Relaxed structures from a DFT study of these cases:
- a Si dangling bond (backed by two O and one Si) with added S near the interface of SiO2 on Si(110)
- a Si dangling bond (backed by two O and one Si) near the interface of SiO2 on Si(110)

They can include metastable forms and reference structures, such as a clean host or a free molecule. Learned potentials proposed many of the starting structures, and made any amorphous part.

A periodic cell (H5O73SSi152, charge -1), relaxed in r2SCAN:
231
Lattice="10.8886 0 0 0 11.5491 0 -0.1241 0.8352 31.0585" pbc="T T T"
Si 1.508 4.087 0.533
Si 7.968 6.1 0.543
Si 1.494 0.327 0.601
Si 7.933 2.17 0.601
Si 2.85 6.037 0.672
Si 1.425 7.902 0.659
Si 2.714 9.874 0.677
Si 6.635 0.22 0.825
Si 2.912 2.203 0.754
Si 6.683 4.149 0.803
Si 6.673 8.038 0.797
Si 8.066 9.929 0.791
Si 9.499 2.205 2.417
Si 0.02 4.123 2.426
Si 9.508 6.051 2.399
Si 0.009 0.302 2.481
Si -0.003 7.96 2.548
Si 9.538 9.908 2.609
Si 5.409 4.137 2.746
Si 4.06 6.05 2.688
Si 5.384 7.998 2.735
Si 3.991 9.891 2.664
Si 5.347 0.258 2.751
Si 4.06 2.22 2.772
Si 8.179 2.205 4.432
Si 8.187 6.054 4.423
Si 1.295 0.29 4.489
Si 1.283 4.138 4.462
Si 1.297 7.972 4.528
Si 8.178 9.906 4.543
Si 6.814 0.278 4.565
Si 2.638 2.218 4.597
Si 6.832 4.134 4.572
Si 2.653 6.052 4.553
Si 6.821 7.979 4.569
Si 2.639 9.904 4.559
Si 10.855 0.286 6.437
Si 9.495 2.207 6.4
Si 10.845 4.138 6.411
Si 9.492 6.063 6.403
Si 5.421 0.287 6.466
Si 4.054 2.216 6.476
Si 5.432 4.135 6.47
Si 4.054 6.054 6.454
Si 5.423 7.98 6.47
Si 10.854 7.979 6.468
Si 4.051 9.908 6.455
Si 9.504 9.908 6.477
Si 8.133 2.211 8.337
Si 1.33 4.138 8.342
Si 8.132 6.066 8.342
Si 1.339 0.287 8.363
Si 6.769 0.286 8.391
Si 2.697 2.216 8.392
Si 6.775 4.138 8.393
Si 2.701 6.059 8.381
Si 1.339 7.983 8.391
Si 6.767 7.987 8.401
Si 2.702 9.91 8.394
Si 8.131 9.91 8.389
Si -0.027 0.286 10.289
Si 5.412 0.287 10.314
Si 4.052 2.215 10.314
Si 9.496 2.211 10.263
Si -0.034 4.143 10.267
Si 5.416 4.141 10.315
Si 4.056 6.066 10.309
Si 9.495 6.071 10.271
Si -0.018 7.988 10.327
Si 5.417 7.991 10.333
Si 4.052 9.91 10.333
Si 9.502 9.908 10.303
Si 2.677 2.215 12.22
Si 8.132 2.212 12.19
Si 6.778 4.148 12.232
Si 1.331 4.154 12.19
Si 2.699 6.073 12.231
Si 8.141 6.077 12.206
Si 8.15 9.909 12.229
Si 1.329 11.828 12.222
Si 6.778 11.825 12.228
Si 1.332 7.993 12.278
Si 6.772 8 12.265
Si 2.699 9.914 12.272
Si 4.062 2.2 14.116
Si 9.538 2.217 14.072
Si 5.4 4.136 14.147
Si -0.027 4.156 14.106
Si 9.496 6.089 14.13
Si -0.027 11.825 14.147
Si 4.059 6.092 14.156
Si -0.013 7.997 14.233
Si 5.407 8.01 14.204
Si 4.022 9.916 14.24
Si 9.496 9.899 14.161
Si 5.413 11.835 14.15
Si 1.434 4.135 15.947
Si 2.732 2.185 16.036
Si 8.247 2.226 16.003
Si 6.803 4.11 16.029
Si 8.077 6.076 16.004
Si 8.09 9.91 16.047
Si 6.839 11.889 16.018
Si 2.681 6.104 16.061
Si 1.307 11.854 16.092
Si 6.692 8.007 16.184
Si 2.663 9.914 16.215
Si 1.243 7.994 16.266
Si 4.101 2.213 17.945
Si 9.636 2.313 17.937
Si 0.15 4.19 17.853
Si 9.467 5.933 17.866
Si 5.529 11.902 17.946
Si 5.443 4.125 17.951
Si 4.032 6.005 17.978
Si 9.373 9.965 17.997
Si -0.049 11.792 18.04
Si 4.091 10.085 18.137
Si 5.277 7.978 18.169
Si 10.609 7.956 18.179
O 8.572 2.724 19.126
O 8.541 5.457 19.147
H 3.235 2.206 19.16
O 6.322 4.075 19.344
O 1.015 4.301 19.262
O 8.402 10.183 19.303
O 6.429 11.905 19.322
O 3.15 5.846 19.354
O 0.903 11.53 19.354
O 3.382 10.67 19.522
O 6.123 7.695 19.557
Si 7.895 4.08 19.72
Si 1.922 5.254 20.215
Si 1.939 10.681 20.277
Si 7.344 10.942 20.257
Si 0.481 7.959 20.44
O 1.645 9.101 20.383
O 1.083 6.495 20.797
O 6.454 9.823 21
Si 6.15 8.232 21.092
O 8.13 4.033 21.28
O 8.019 11.876 21.38
O 2.439 4.387 21.458
O 1.886 11.392 21.718
O 4.673 8.106 21.775
S 10.083 8.729 21.87
O 7.179 7.387 21.982
O 3.046 2.021 22.436
O 4.881 3.951 22.369
Si 3.303 3.615 22.555
O 9.228 6.065 22.615
Si 8.638 4.589 22.705
O 6.619 2.081 22.782
Si 7.599 0.813 22.869
Si 2.006 0.895 22.948
Si 8.487 7.527 23.014
O 9.816 3.599 23.207
O 0.617 1.602 23.395
Si 6.048 3.448 23.392
Si 4.378 8.277 23.356
O 8.219 9.119 23.531
O 7.284 4.457 23.616
O 3.054 9.154 23.632
O 6.733 11.266 23.65
O 8.944 1.147 23.69
H 0.272 9.468 23.924
Si 10.123 2.21 23.965
O 4.119 6.809 24.017
O 2.89 4.02 24.081
O 5.619 8.987 24.1
O 2.573 11.642 24.234
Si 7.001 9.802 24.275
O 8.164 6.979 24.611
O 0.707 9.785 24.732
Si 2.285 10.106 24.7
O 5.309 3.245 24.834
Si 3.873 3.778 25.357
O 10.135 2.52 25.568
Si 3.665 6.678 25.566
O 2.079 6.972 25.706
O 7.361 10.026 25.84
O 9.05 4.886 26.049
Si 8.868 6.505 25.955
O 10.37 7.108 26.01
O 4.022 5.201 26.125
O 2.833 9.899 26.22
O 3.235 2.666 26.326
O 4.457 7.823 26.387
H 6.468 0.809 26.464
Si 9.464 3.468 26.693
Si 0.879 7.049 26.774
Si 6.606 10.972 26.907
Si 4.02 9.225 27.079
O 5.162 10.336 27.182
O 8.056 7.015 27.283
O 8.142 2.809 27.386
O 1.355 1.283 27.592
Si 2.633 2.252 27.748
O 1.03 8.32 27.747
O 1.021 5.784 27.757
O 10.479 3.649 27.952
O 7.42 10.922 28.312
O 9.832 12.041 28.35
O 9.647 9.436 28.489
O 3.735 1.46 28.638
O 2.162 3.578 28.557
Si 0.808 4.463 28.618
O 3.744 8.78 28.626
Si 7.455 3.359 28.741
O 7.372 4.955 28.687
Si 7.404 6.557 28.677
O 5.934 2.829 28.843
O 5.888 7.126 28.831
Si 0.504 12.128 28.763
Si 0.316 9.187 28.873
Si 8.9 10.82 28.885
O 1.067 10.623 28.974
Si 4.727 7.948 29.608
Si 4.809 2.049 29.686
O 8.287 7.008 29.99
O 8.305 2.918 30.07
O 0.635 1.354 30.185
O 0.523 4.832 30.175
O 0.401 8.519 30.347
O 3.786 6.934 30.46
O 8.878 10.891 30.502
O 5.527 0.886 30.55
O 5.478 8.986 30.602
H 3.532 10.71 30.595
O 4.019 3.033 30.704
H 5.588 5.012 30.742

A periodic cell (H5O73SSi152, charge +1), relaxed in r2SCAN:
231
Lattice="10.8886 0 0 0 11.5491 0 -0.1241 0.8352 31.0585" pbc="T T T"
Si 1.524 4.093 0.538
Si 1.508 0.315 0.599
Si 7.928 2.162 0.629
Si 7.958 6.076 0.642
Si 2.866 6.044 0.675
Si 1.44 7.897 0.657
Si 2.728 9.867 0.69
Si 2.911 2.2 0.771
Si 6.669 4.132 0.848
Si 8.079 9.924 0.805
Si 6.644 0.208 0.857
Si 6.692 8.036 0.85
Si 9.508 2.207 2.427
Si 0.032 4.122 2.436
Si 9.523 6.046 2.444
Si 0.017 0.305 2.479
Si -0.003 7.963 2.535
Si 9.55 9.914 2.615
Si 4.069 6.047 2.693
Si 3.994 9.89 2.681
Si 5.345 0.256 2.772
Si 4.049 2.21 2.794
Si 5.393 4.123 2.777
Si 5.381 8 2.765
Si 8.183 2.208 4.439
Si 8.185 6.053 4.443
Si 1.292 0.293 4.494
Si 1.287 4.139 4.474
Si 2.651 6.056 4.549
Si 1.299 7.976 4.511
Si 8.178 9.912 4.544
Si 6.818 0.284 4.577
Si 2.63 2.217 4.618
Si 6.834 4.132 4.585
Si 6.827 7.982 4.586
Si 2.634 9.91 4.564
Si 10.848 0.292 6.438
Si 9.496 2.215 6.407
Si 10.843 4.145 6.422
Si 4.055 6.06 6.448
Si 9.492 6.068 6.41
Si 10.848 7.987 6.441
Si 5.42 0.297 6.474
Si 4.052 2.222 6.489
Si 5.427 4.14 6.473
Si 5.42 7.988 6.475
Si 4.054 9.918 6.452
Si 9.501 9.916 6.476
Si 8.13 2.224 8.338
Si 8.123 6.075 8.336
Si 1.341 7.996 8.348
Si 1.336 0.298 8.357
Si 6.767 0.302 8.398
Si 2.689 2.226 8.399
Si 1.327 4.148 8.355
Si 6.771 4.147 8.391
Si 2.696 6.069 8.371
Si 6.764 7.997 8.403
Si 2.699 9.924 8.38
Si 8.122 9.924 8.384
Si 9.493 6.085 10.249
Si -0.031 0.306 10.281
Si 5.403 0.311 10.317
Si 4.039 2.233 10.323
Si 9.495 2.227 10.261
Si 5.406 4.149 10.305
Si -0.038 4.157 10.286
Si 4.051 6.075 10.298
Si -0.029 8.006 10.259
Si 5.405 8.005 10.327
Si 4.052 9.931 10.313
Si 9.497 9.93 10.292
Si 2.677 2.246 12.242
Si 8.136 2.227 12.189
Si 1.311 4.169 12.231
Si 6.778 4.153 12.208
Si 2.69 6.078 12.214
Si 8.116 6.088 12.16
Si 1.339 8.012 12.173
Si 2.686 9.945 12.232
Si 8.129 9.94 12.212
Si 1.327 11.86 12.211
Si 6.762 11.859 12.236
Si 6.764 8.02 12.252
Si 10.827 8.013 14.049
Si 9.519 2.22 14.092
Si 5.442 4.16 14.143
Si 4.075 6.085 14.123
Si 9.46 6.099 14.074
Si 9.488 9.943 14.132
Si -0.017 11.853 14.14
Si 4.05 2.257 14.158
Si -0.056 4.168 14.162
Si 5.373 8.04 14.174
Si 4.026 9.958 14.179
Si 5.403 11.886 14.174
Si 8.03 6.19 15.934
Si 1.353 7.967 15.913
Si 8.246 2.23 16.04
Si 6.854 4.141 16.039
Si 2.722 6.054 16.037
Si 8.055 9.944 16.006
Si 2.735 2.245 16.106
Si 1.346 4.174 16.072
Si 1.342 11.889 16.075
Si 6.767 11.898 16.101
Si 6.631 8.068 16.161
Si 2.683 9.94 16.157
O 9.082 6.379 17.213
Si 0.082 8.349 17.783
Si 5.505 4.09 17.947
Si 4.1 5.954 17.933
Si 9.407 10.088 17.889
Si 4.123 2.197 18.028
Si 9.636 2.325 17.982
Si 0.002 11.885 18.006
Si 0.237 4.188 18.146
Si 5.418 11.781 18.051
Si 5.274 7.941 18.174
Si 3.938 9.943 18.192
Si 9.37 5.658 18.663
H 3.267 2.263 19.249
O 8.514 2.567 19.181
O 8.568 10.194 19.292
O 6.385 4.15 19.36
O 3.354 5.741 19.38
O 0.839 11.634 19.401
O 6.365 11.662 19.392
O 1.247 4.16 19.451
O 2.995 10.15 19.549
Si 7.976 4.045 19.644
O 6.071 7.617 19.6
Si 0.479 7.862 19.997
S 9.312 7.291 20.064
Si 2.115 5.263 20.273
Si 7.441 10.831 20.266
Si 1.664 10.627 20.368
O 1.299 6.626 20.607
O 0.809 9.269 20.723
Si 6.121 8.129 21.139
O 6.746 9.621 21.08
O 8.378 4.208 21.185
O 8.104 11.854 21.317
O 2.549 4.604 21.65
O 4.635 8.213 21.793
O 1.902 11.39 21.751
O 6.953 7.131 22.131
O 3.046 2.069 22.318
O 4.967 3.9 22.402
Si 3.379 3.627 22.604
Si 8.765 4.574 22.704
Si 7.716 0.776 22.819
O 6.638 1.968 22.803
Si 2.071 0.935 22.942
O 9.21 6.131 22.862
O 9.975 3.647 23.196
Si 8.083 7.215 23.319
O 0.707 1.636 23.443
Si 6.119 3.363 23.415
Si 4.441 8.298 23.407
O 7.398 4.341 23.547
O 8.406 8.809 23.457
O 9.042 1.207 23.602
O 7.007 11.104 23.563
O 3.192 9.237 23.765
Si 10.212 2.243 23.98
O 4.116 6.817 24.003
O 2.977 3.92 24.145
O 5.814 8.879 24.052
Si 7.225 9.662 24.216
O 2.718 11.742 24.227
O 0.786 10.081 24.6
H 0.334 9.243 24.72
Si 2.387 10.239 24.755
O 5.424 3.247 24.88
O 7.799 6.801 24.873
Si 3.971 3.744 25.42
Si 3.62 6.657 25.546
O 10.13 2.519 25.577
O 2.013 6.899 25.645
O 7.603 9.891 25.767
O 10.292 7.129 25.905
O 9.079 4.853 26.133
O 4.045 5.204 26.122
Si 8.815 6.447 26.094
O 2.859 9.997 26.287
H 6.699 12.233 26.268
O 3.371 2.626 26.394
O 4.37 7.824 26.361
Si 0.807 6.998 26.717
Si 9.464 3.41 26.756
Si 6.776 10.868 26.785
O 5.306 10.26 26.954
Si 4.072 9.254 27.062
O 8.121 2.772 27.41
O 8.156 7.018 27.447
O 1.378 1.286 27.571
O 0.863 5.726 27.683
O 1.014 8.28 27.665
Si 2.661 2.24 27.779
O 10.475 3.546 28.015
O 7.476 10.852 28.241
O 9.864 12.006 28.338
O 2.176 3.603 28.517
O 9.687 9.404 28.496
Si 0.79 4.431 28.622
O 3.852 8.879 28.623
O 3.705 1.427 28.712
O 7.348 4.929 28.698
Si 0.541 12.1 28.741
O 5.912 2.798 28.846
Si 7.431 3.33 28.769
Si 7.411 6.527 28.788
Si 0.363 9.157 28.84
O 5.908 7.133 28.858
O 1.115 10.592 28.908
Si 8.934 10.787 28.884
Si 4.76 7.982 29.629
Si 4.805 2.03 29.728
O 8.286 2.901 30.091
O 8.292 6.952 30.094
O 0.671 1.316 30.166
O 0.549 4.846 30.167
O 0.486 8.483 30.302
O 3.765 6.984 30.431
O 8.861 10.875 30.492
O 5.537 0.872 30.581
O 5.515 8.99 30.64
H 3.548 10.698 30.609
O 4.031 3.036 30.733
H 5.592 5.034 30.77

A periodic cell (H5O73SSi152, net moment 1 μB), relaxed in r2SCAN:
231
Lattice="10.8886 0 0 0 11.5491 0 -0.1241 0.8352 31.0585" pbc="T T T"
Si 1.522 4.098 0.523
Si 1.509 0.316 0.609
Si 7.934 2.152 0.613
Si 7.964 6.076 0.63
Si 2.865 6.045 0.679
Si 1.437 7.899 0.666
Si 2.73 9.866 0.696
Si 6.632 0.204 0.825
Si 2.911 2.202 0.757
Si 6.679 4.125 0.839
Si 8.076 9.924 0.808
Si 6.696 8.03 0.854
Si 9.51 2.183 2.422
Si 0.036 4.099 2.425
Si 9.528 6.025 2.438
Si 0.023 0.284 2.489
Si 0.001 7.945 2.544
Si 9.55 9.895 2.621
Si 4.079 6.029 2.691
Si 4.003 9.872 2.683
Si 5.354 0.238 2.758
Si 4.058 2.195 2.779
Si 5.408 4.106 2.773
Si 5.392 7.981 2.771
Si 8.196 2.173 4.441
Si 8.199 6.019 4.446
Si 1.306 0.259 4.501
Si 1.299 4.104 4.463
Si 2.666 6.021 4.549
Si 1.311 7.943 4.516
Si 6.827 0.249 4.572
Si 2.648 2.183 4.611
Si 6.847 4.098 4.587
Si 6.84 7.948 4.593
Si 2.65 9.875 4.571
Si 8.191 9.879 4.556
Si -0.02 0.244 6.45
Si 9.513 2.165 6.409
Si -0.026 4.095 6.415
Si 4.074 6.011 6.449
Si 9.51 6.019 6.414
Si 5.441 0.246 6.479
Si 4.072 2.171 6.485
Si 5.448 4.09 6.48
Si -0.021 7.939 6.451
Si 5.441 7.938 6.486
Si 4.072 9.868 6.46
Si 9.519 9.867 6.49
Si 8.156 2.158 8.347
Si 1.354 4.084 8.342
Si 8.149 6.01 8.348
Si 1.359 0.233 8.372
Si 6.792 0.235 8.406
Si 2.716 2.159 8.399
Si 6.795 4.081 8.4
Si 2.721 6.006 8.373
Si 1.363 7.932 8.358
Si 6.788 7.934 8.417
Si 2.724 9.859 8.393
Si 8.15 9.858 8.407
Si 4.072 2.146 10.321
Si 9.528 2.147 10.269
Si -0.003 4.077 10.27
Si 5.434 4.071 10.318
Si 4.081 5.999 10.299
Si 9.523 6.004 10.264
Si 0.004 7.927 10.277
Si 5.434 7.93 10.344
Si 9.525 9.848 10.322
Si 4.077 9.854 10.329
Si -0.001 11.77 10.303
Si 5.439 11.775 10.335
Si 2.711 2.129 12.237
Si 8.167 2.135 12.195
Si 1.36 4.07 12.199
Si 6.808 4.06 12.225
Si 2.727 5.993 12.215
Si 8.152 6 12.182
Si 1.372 7.923 12.192
Si 1.346 11.756 12.246
Si 6.8 7.932 12.27
Si 8.175 9.84 12.26
Si 2.731 9.851 12.265
Si 6.811 11.759 12.255
Si 4.097 2.098 14.139
Si 9.533 2.13 14.106
Si 5.442 4.029 14.147
Si -0.028 4.071 14.098
Si 4.133 5.994 14.11
Si 9.51 6.006 14.09
Si 0.002 7.914 14.09
Si 5.45 7.934 14.217
Si 9.511 9.816 14.21
Si 4.087 9.859 14.215
Si -0.019 11.745 14.176
Si 5.498 11.751 14.218
Si 1.447 4.06 15.921
Si 2.713 2.106 16.025
Si 2.768 5.976 15.996
Si 8.097 5.982 15.968
Si 1.402 7.903 15.963
Si 8.239 2.123 16.053
Si 6.803 4.026 16.061
Si 2.704 9.857 16.146
Si 1.288 11.755 16.139
Si 6.731 7.915 16.212
Si 8.191 9.762 16.183
Si 6.864 11.754 16.173
Si 0.197 4.073 17.848
Si 9.553 5.848 17.763
Si -0.025 7.802 17.785
Si 4.034 2.224 17.947
Si 9.649 2.212 17.965
Si 5.447 4.101 18.005
Si 4.013 5.979 17.985
Si 5.376 11.877 18.023
Si 4.029 9.979 18.128
Si -0.042 11.671 18.143
Si 5.279 7.929 18.163
Si 9.299 9.871 18.333
O 8.007 10.708 18.974
O 8.621 5.448 19.07
H 3.157 2.2 19.155
O 8.603 2.701 19.152
O 0.999 4.263 19.292
O 3.029 5.946 19.31
O 6.381 4.088 19.374
O 0.951 11.58 19.451
O 6.027 7.689 19.625
O 3.262 10.354 19.553
O 5.944 11.981 19.58
Si 7.969 4.097 19.69
Si 0.454 7.975 20.022
Si 1.832 5.324 20.198
S 9.31 8.557 20.192
Si 7.126 11.108 20.258
Si 1.897 10.647 20.382
O 0.88 6.55 20.695
O 1.319 9.165 20.694
O 6.57 9.808 21.05
Si 6.047 8.276 21.127
O 8.293 4.134 21.248
O 7.935 12.03 21.303
O 2.418 4.576 21.492
O 4.567 8.325 21.807
O 2.006 11.428 21.784
O 6.897 7.302 22.125
O 3.051 2.148 22.364
O 4.887 4.057 22.371
Si 3.296 3.739 22.536
Si 8.708 4.666 22.696
O 9.138 6.239 22.739
Si 7.626 0.923 22.825
Si 2.063 1.008 22.948
O 6.519 2.084 22.862
O 9.95 3.802 23.248
Si 8.057 7.335 23.27
O 0.661 1.713 23.364
Si 6.032 3.517 23.398
Si 4.407 8.412 23.417
O 8.983 1.368 23.545
O 8.378 8.924 23.473
O 7.335 4.465 23.557
O 6.991 11.229 23.602
O 3.162 9.34 23.817
Si 10.19 2.352 23.94
O 4.097 6.923 24.007
O 2.879 4.088 24.073
O 5.778 9.002 24.064
Si 7.196 9.773 24.224
O 2.639 11.848 24.291
H 0.334 9.274 24.65
O 0.745 10.14 24.668
O 7.81 6.876 24.827
Si 2.345 10.334 24.803
O 5.318 3.405 24.855
Si 3.848 3.865 25.363
Si 3.567 6.761 25.533
O 10.138 2.574 25.553
O 1.964 7.026 25.604
O 7.567 9.975 25.785
O 10.262 7.188 25.917
O 9.055 4.907 26.113
O 3.925 5.297 26.12
Si 8.786 6.501 26.065
H 6.654 0.757 26.328
O 3.248 2.719 26.314
O 2.831 10.093 26.336
O 4.326 7.904 26.375
Si 9.463 3.464 26.726
Si 0.785 7.058 26.706
Si 6.747 10.932 26.82
O 5.282 10.319 27.01
Si 4.038 9.325 27.094
O 8.131 2.81 27.39
O 8.107 7.054 27.42
O 1.363 1.315 27.577
O 0.892 5.761 27.638
Si 2.639 2.288 27.734
O 1.002 8.31 27.688
O 10.47 3.609 27.99
O 7.465 10.898 28.269
O 9.857 12.037 28.352
O 2.168 3.631 28.517
O 9.674 9.433 28.5
O 3.731 1.481 28.621
Si 0.794 4.48 28.597
O 7.357 4.954 28.696
O 3.831 8.914 28.651
O 5.93 2.824 28.841
Si 7.448 3.355 28.756
Si 7.394 6.553 28.772
Si 0.534 12.129 28.751
O 5.885 7.146 28.853
Si 0.347 9.186 28.857
O 1.103 10.62 28.927
Si 8.928 10.817 28.895
Si 4.745 7.997 29.632
Si 4.805 2.047 29.687
O 8.302 2.914 30.076
O 0.555 4.895 30.144
O 8.28 6.98 30.075
O 0.669 1.337 30.179
O 0.467 8.506 30.316
O 3.756 6.989 30.428
O 5.524 0.88 30.545
O 8.873 10.888 30.505
O 5.512 8.989 30.65
H 3.545 10.7 30.612
O 4.014 3.031 30.7
H 5.594 5.024 30.768

A periodic cell (H5O73SSi152, charge +1), relaxed in HSE06:
231
Lattice="10.8886 0 0 0 11.5491 0 -0.1241 0.8352 31.0585" pbc="T T T"
Si 1.532 4.105 0.549
Si 1.513 0.318 0.641
Si 7.963 6.085 0.648
Si 7.931 2.17 0.656
Si 2.874 6.057 0.688
Si 1.444 7.905 0.696
Si 2.733 9.872 0.735
Si 2.912 2.207 0.789
Si 8.068 9.931 0.825
Si 6.637 0.219 0.867
Si 6.676 4.14 0.871
Si 6.693 8.037 0.876
Si 0.035 4.123 2.446
Si 0.017 0.303 2.509
Si 9.512 2.207 2.452
Si 9.524 6.043 2.458
Si -0.004 7.962 2.562
Si 9.55 9.913 2.629
Si 4.077 6.045 2.708
Si 4.002 9.888 2.715
Si 5.348 0.256 2.789
Si 4.058 2.214 2.807
Si 5.404 4.125 2.802
Si 5.385 7.996 2.79
Si 1.299 0.286 4.514
Si 8.189 2.201 4.459
Si 1.291 4.133 4.482
Si 8.192 6.045 4.461
Si 1.303 7.967 4.532
Si 6.825 0.276 4.59
Si 2.636 2.212 4.627
Si 6.843 4.125 4.609
Si 2.657 6.048 4.561
Si 6.835 7.973 4.606
Si 2.638 9.901 4.592
Si 8.183 9.904 4.558
Si 9.504 2.2 6.422
Si 10.849 4.13 6.429
Si 9.499 6.053 6.427
Si 5.426 0.281 6.483
Si 10.854 0.278 6.453
Si 4.061 2.208 6.492
Si 5.435 4.126 6.492
Si 4.063 6.045 6.458
Si 5.427 7.972 6.493
Si 10.854 7.971 6.46
Si 4.063 9.902 6.472
Si 9.509 9.9 6.486
Si 1.347 0.275 8.366
Si 6.777 0.279 8.403
Si 2.698 2.204 8.397
Si 8.138 2.202 8.351
Si 1.337 4.127 8.354
Si 6.781 4.125 8.409
Si 2.704 6.047 8.378
Si 8.132 6.053 8.355
Si 1.35 7.973 8.362
Si 6.772 7.975 8.419
Si 2.707 9.9 8.396
Si 8.13 9.9 8.391
Si 5.412 0.279 10.319
Si 4.053 2.203 10.312
Si 9.508 2.198 10.269
Si -0.028 4.131 10.278
Si 5.415 4.123 10.321
Si 4.06 6.047 10.303
Si 9.503 6.056 10.269
Si -0.019 7.976 10.273
Si 5.413 7.975 10.342
Si 4.06 9.9 10.328
Si 9.509 9.899 10.293
Si -0.02 11.823 10.285
Si 2.683 2.207 12.217
Si 8.139 2.193 12.187
Si 1.328 4.136 12.21
Si 6.788 4.122 12.227
Si 2.704 6.05 12.221
Si 8.132 6.052 12.188
Si 1.348 7.976 12.187
Si 8.141 9.896 12.208
Si 1.337 11.82 12.214
Si 6.779 11.816 12.229
Si 6.778 7.981 12.265
Si 2.701 9.903 12.253
Si 4.074 2.209 14.103
Si 9.508 2.19 14.091
Si -0.048 4.126 14.126
Si 4.1 6.056 14.124
Si 9.481 6.057 14.103
Si -0.049 7.967 14.069
Si 9.489 9.897 14.129
Si -0.037 11.814 14.123
Si 5.445 4.118 14.159
Si 5.429 7.994 14.214
Si 4.049 9.901 14.201
Si 5.414 11.835 14.152
Si 1.343 7.881 15.942
Si 2.727 2.156 16.001
Si 8.214 2.213 16.033
Si 1.393 4.096 15.991
Si 2.755 5.983 16.036
Si 8.095 6.114 15.999
Si 8.082 9.932 16.018
Si 1.338 11.828 16.027
Si 6.811 4.112 16.088
Si 2.66 9.866 16.142
Si 6.756 11.864 16.083
Si 6.705 8.021 16.216
Si 0.098 8.511 17.805
Si 4.021 2.105 17.942
Si 9.632 2.37 17.94
Si 9.443 10.29 17.867
Si 5.431 3.946 18.013
Si 0.167 4.245 17.959
Si 9.304 5.765 17.969
Si 4.104 5.893 17.97
Si 5.378 11.739 18.013
Si 0.055 12.006 17.976
Si 5.264 7.903 18.166
Si 3.905 9.902 18.178
O 8.133 5.032 18.819
H 3.125 2.164 19.134
O 8.57 2.45 19.203
O 3.219 5.812 19.35
S 9.444 7.517 19.257
O 8.597 10.353 19.27
O 1.014 4.37 19.373
O 0.873 11.704 19.374
O 6.31 11.677 19.363
O 6.183 3.637 19.474
O 2.976 10.147 19.547
O 6.043 7.641 19.603
Si 7.773 3.757 19.731
Si 0.655 8.023 19.927
Si 1.982 5.335 20.24
Si 7.426 10.909 20.237
Si 1.671 10.702 20.361
O 1.211 6.716 20.651
O 0.789 9.368 20.791
O 6.786 9.656 21.027
Si 6.127 8.186 21.119
O 8.279 4.05 21.206
O 8.016 11.95 21.311
O 2.445 4.602 21.573
O 1.916 11.462 21.739
O 4.658 8.289 21.8
O 6.974 7.187 22.081
O 2.991 2.132 22.337
O 4.895 3.959 22.389
Si 3.304 3.695 22.578
Si 8.694 4.563 22.67
O 9.164 6.124 22.7
Si 7.647 0.822 22.828
O 6.547 1.993 22.848
Si 2.028 0.988 22.948
O 9.913 3.685 23.223
Si 8.109 7.235 23.259
O 0.639 1.657 23.422
Si 6.041 3.414 23.408
Si 4.471 8.355 23.414
O 8.439 8.826 23.424
O 7.326 4.387 23.529
O 6.992 11.106 23.546
O 8.971 1.259 23.607
O 3.267 9.34 23.781
Si 10.159 2.273 23.985
O 4.084 6.885 23.992
O 2.908 4.019 24.114
O 5.871 8.858 24.057
Si 7.263 9.673 24.197
O 2.671 11.809 24.24
O 0.82 10.07 24.599
H 0.404 9.215 24.7
O 7.875 6.803 24.815
Si 2.409 10.296 24.768
O 5.34 3.307 24.865
Si 3.89 3.809 25.395
Si 3.593 6.718 25.535
O 10.107 2.534 25.583
O 1.993 6.971 25.642
O 7.652 9.916 25.74
O 10.293 7.147 25.948
O 9.075 4.87 26.143
O 3.993 5.26 26.104
Si 8.819 6.461 26.091
O 2.885 10.059 26.299
H 6.747 12.252 26.254
O 3.282 2.689 26.36
O 4.358 7.866 26.355
Si 0.814 7.028 26.744
Si 9.467 3.434 26.769
Si 6.818 10.883 26.761
O 5.346 10.279 26.912
Si 4.098 9.299 27.059
O 8.137 2.797 27.445
O 8.114 7.026 27.424
O 1.386 1.296 27.614
O 0.909 5.745 27.687
O 1.023 8.295 27.707
Si 2.658 2.27 27.777
O 10.493 3.586 28.01
O 7.504 10.854 28.219
O 9.88 12.011 28.378
O 2.183 3.616 28.541
O 9.702 9.413 28.53
Si 0.808 4.458 28.631
O 3.898 8.929 28.621
O 3.749 1.474 28.666
O 7.364 4.951 28.724
Si 7.451 3.357 28.803
Si 7.405 6.547 28.791
Si 0.554 12.107 28.782
O 5.935 2.831 28.886
O 5.901 7.141 28.871
Si 0.374 9.171 28.88
O 1.128 10.602 28.947
Si 8.942 10.793 28.902
Si 4.765 8.007 29.637
Si 4.814 2.053 29.732
O 8.303 2.931 30.125
O 8.282 6.978 30.096
O 0.681 1.312 30.209
O 0.566 4.872 30.174
O 0.494 8.502 30.341
O 3.749 7.026 30.431
O 8.828 10.878 30.503
O 5.534 0.892 30.589
O 4.015 3.033 30.738
O 5.525 8.991 30.663
H 3.553 10.703 30.654
H 5.588 5.033 30.803
